ScZrTe [P4/nmm], In substituting for Sc, 1 in 8
functional: mBEEF
N(E) within ~0.4 eV of EF: 0.755 states/eV per atom

Zn4SSe3 [Cm], neutral S-on-Se antisite (site 2 of 3), 32-atom cell
functional: LDA
computed largest energy gap near the Fermi level: 1.106 eV
computed ε(lowest unoccupied) − ε(highest occupied): 1.106 eV

ScInN2 [P3m1], Ge substituting for Sc (site 1 of 3), 1 in 9
functional: LAK
remark: doubtful
total magnetic moment per cell: 0.125 μB
maximum spin magnetic moment on a single atom: 0.033 μB

Al5CuNi6 [C2/m, no. 12], Fe-for-Ni substitution (next to 7 Al, 1 Cu and 6 Ni), 1 in every 12 substituted
functional: r2SCAN
ΔE_sub: 1.18 eV